Calculated properties

film of Au(111) on polar orthorhombic hafnia-type HfO$_{2}$(110) by r2SCAN+rVV10 with HSE06 band edges → electron barrier height 3.58 eV [experiment: Au on HfO2: Schottky barrier for electrons 3.7 eV (film, internal photoemission)]
trigonal SiO$_{2}$(01$\bar{1}$1) with a Ca$_{3}$PN(110) overlayer by r2SCAN+rVV10 with HSE06 band edges → valence band discontinuity ΔE$_{v}$ (positive if higher in Ca$_{3}$PN) 4.39 eV, conduction band discontinuity ΔE$_{c}$ (positive if higher in Ca$_{3}$PN) -1.86 eV
Li(100) grown on ZrSiSe(001) by r2SCAN+rVV10 → ideal work of separation (W$_{sep}$) 1.10 J m-2, minimum interfacial distance 2.43 Å, work function of Li minus that of ZrSiSe -1.78 eV
Se(10$\bar{1}$0) grown on cubic ZrO$_{2}$(110) by r2SCAN+rVV10 → ideal work of separation (W$_{sep}$) 0.522 J m-2, minimum interfacial distance 2.54 Å, interfacial dipole energy 0.499 eV
Pt(110) grown on Cu$_{2}$SnS$_{3}$(010) by r2SCAN+rVV10 → minimum interfacial distance 2.28 Å, interfacial dipole energy 0.618 eV
6H SiC(0001)B with an Ar(111) overlayer by r2SCAN+rVV10 with HSE06 band edges → valence band discontinuity ΔE$_{v}$ (positive if higher in Ar) -5.26 eV, conduction band discontinuity ΔE$_{c}$ (positive if higher in Ar) 2.24 eV
Cmc21 ZrGeTe4(010) on Fm-3m CaF2(110) by r2SCAN+rVV10 with HSE06 band edges → valence band discontinuity ΔE$_{v}$ (positive if higher in ZrGeTe$_{4}$) 4.44 eV, conduction band discontinuity ΔE$_{c}$ (positive if higher in ZrGeTe$_{4}$) -4.42 eV
P63/mmc Nb2GaC(0001) on Fm-3m TaC(100) by r2SCAN+rVV10 → ideal work of separation (W$_{sep}$) 4.02 J m-2, minimum interfacial distance 2.25 Å, work function of Nb$_{2}$GaC minus that of TaC 1.17 eV
BaTi2O5 [C2] by DFT-r2SCAN → crystallographic density D$_{x}$ 5.09 g/cm³, ΔE vs. competing phases 5 meV/atom, atomization energy per atom 6.59 eV atom⁻¹ [experiment: density 5.2 g/cm³ (monoclinic, single crystal)]
P63/mmc Er(0001) on P42/nmc HfO2(101) by r2SCAN+rVV10 → minimum interfacial distance 2.13 Å, interfacial dipole energy -0.113 eV
InLa$_{3}$Te$_{2}$ [#71] by r2SCAN+rVV10 → formation energy -1.4 eV atom⁻¹
Mo$_{2}$C(010) grown on TaO$_{2}$(100) by r2SCAN+rVV10 → ideal work of separation (W$_{sep}$) 2.81 J m-2, minimum interfacial distance 2.01 Å
Si$_{3}$Ge(112) [diamond structure (110)] with an AlGaN$_{2}$(100) [wurtzite (11-20)] overlayer by r2SCAN+rVV10 with HSE06 band edges → valence band discontinuity ΔE$_{v}$ (positive if higher in AlGaN$_{2}$) -2.37 eV, conduction band discontinuity ΔE$_{c}$ (positive if higher in AlGaN$_{2}$) 1.20 eV
amorphous Si0.8Ta0.2O1.28N0.55 on GaN by dielectric-dependent PBE0 (remark: a learned potential made the glass) → calculated insulator band gap 5.95 eV
Imma SiB3(010) on P4/nmm NdOCl(001) by r2SCAN+rVV10 with HSE06 band edges (remark: 4f levels left out) → valence band discontinuity ΔE$_{v}$ (positive if higher in SiB$_{3}$) 2.58 eV, conduction band discontinuity ΔE$_{c}$ (positive if higher in SiB$_{3}$) -1.17 eV
In$_{0.4375}$Al$_{0.5}$Ga$_{0.0625}$As/Al$_{x}$Ga$_{1-x}$As (x = 0.5) grown on GaAs(001) by HSE06 + spin-orbit coupling → conduction band discontinuity ΔE$_{c}$ (positive if higher in Al$_{0.5}$Ga$_{0.5}$As) 0.264 eV, valence band discontinuity ΔE$_{v}$ (positive if higher in In$_{0.4375}$Al$_{0.5}$Ga$_{0.0625}$As) 0.148 eV, calculated energy gap of In$_{0.4375}$Al$_{0.5}$Ga$_{0.0625}$As 1.54 eV, calculated energy gap of Al$_{0.5}$Ga$_{0.5}$As 1.96 eV
Ca$_{4}$P$_{2}$O(001) with a Sr$_{3}$SiO(010) overlayer by r2SCAN+rVV10 with HSE06 band edges → valence band discontinuity ΔE$_{v}$ (positive if higher in Sr$_{3}$SiO) 1.58 eV, conduction band discontinuity ΔE$_{c}$ (positive if higher in Sr$_{3}$SiO) 0.225 eV
Fm-3m KF(100) on I-42d CuGaS2(101) by r2SCAN+rVV10 with HSE06 band edges → valence band discontinuity ΔE$_{v}$ (positive if higher in KF) -3.10 eV, conduction band discontinuity ΔE$_{c}$ (positive if higher in KF) 3.12 eV
Li(110) grown on Pd$_{3}$B(010), fit 2 by r2SCAN+rVV10 → ideal work of separation (W$_{sep}$) 2.83 J m-2, minimum interfacial distance 2.46 Å, work function of Li minus that of Pd$_{3}$B -0.999 eV
two-layer MnPS$_{3}$ slab by r2SCAN+rVV10 → out-of-plane interlayer force constant per unit area 52.6 GPa/nm, shear stiffness 11.8 GPa/nm, vertical distance between the layers' facing surface atoms 3.26 Å
Zr(0001) on Ga$_{2}$S$_{3}$(010) by r2SCAN+rVV10 with HSE06 band edges (remark: this method failed a lab check: a barrier's change between two metals on one substrate) → electron barrier height 1.39 eV, hole barrier height 1.59 eV
Ag(111) grown on NiTiO$_{3}$(0001) by r2SCAN+rVV10 → minimum interfacial distance 2.67 Å, interfacial dipole energy 0.401 eV
monolayer ZrS2 on VTe2 by r2SCAN+rVV10 → work per unit area to rigidly separate the interface 0.289 J m-2, interlayer distance 3.37 Å, contact work function 4.83 eV, vacuum level change (sheet-covered minus bare surface) 0.505 eV
Fm-3m Al(111) on Pm-3m ScPd3(111) by r2SCAN+rVV10 → ideal work of separation (W$_{sep}$) 3.88 J m-2, minimum interfacial distance 2.53 Å, work function of Al minus that of ScPd$_{3}$ -0.419 eV
ScSi(111) grown on Cu(100), fit 2 by r2SCAN+rVV10 → ideal work of separation (W$_{sep}$) 2.64 J m-2, minimum interfacial distance 2.25 Å, work function of ScSi minus that of Cu -0.508 eV
Ar(111) with a MoSe$_{2}$(0001) overlayer by r2SCAN+rVV10 with HSE06 band edges → valence band discontinuity ΔE$_{v}$ (positive if higher in MoSe$_{2}$) 5.77 eV, conduction band discontinuity ΔE$_{c}$ (positive if higher in MoSe$_{2}$) -3.24 eV
Co$_{2}$Fe$_{3}$Ga$_{3}$ [#160] by DFT-r2SCAN → r2SCAN-calculated adhesion work W$_{adh}$ at the interface with MgO(001) 0.48 J m-2, r2SCAN wetting ratio W$_{a}$/W$_{c}$ on MgO(001) substrates 0.15
Ta$_{5}$N$_{6}$(0001) grown on PrB$_{6}$(111) by r2SCAN+rVV10 → ideal work of separation (W$_{sep}$) 1.93 J m-2, minimum interfacial distance 2.41 Å, work function of Ta$_{5}$N$_{6}$ minus that of PrB$_{6}$ -0.0728 eV
2D heterostructure Mo$_{x}$W$_{1-x}$Te$_{2}$ (x = 0.75)/HfSe$_{2}$ by HSE06 with r2SCAN's spin-orbit shift → calculated energy gap of HfSe$_{2}$ 1.13 eV, calculated energy gap of Mo$_{0.75}$W$_{0.25}$Te$_{2}$ 1.33 eV
Ag$_{2}$BaGeS$_{4}$(110) grown on rhombohedral Al$_{2}$O$_{3}$(0001) by r2SCAN+rVV10 → ideal work of separation (W$_{sep}$) 0.898 J m-2, minimum interfacial distance 2.26 Å, interfacial dipole energy 1.06 eV
Tl–ZnTe(001) interface by r2SCAN with HSE06 band edges (remark: this method failed a lab check: a barrier's change between two contacts on one III–V crystal; this method failed a lab check: a barrier's change between two nitrides or other such compounds on Si or Ge) → electron barrier height 1.39 eV, hole barrier height 0.571 eV
a-Sc$_{0.6}$Al$_{0.4}$O$_{0.91}$N$_{0.39}$ in contact with GaN by r2SCAN with hybrid band edges (remark: a learned potential made the glass) → valence band discontinuity (barrier for holes) -0.0310 eV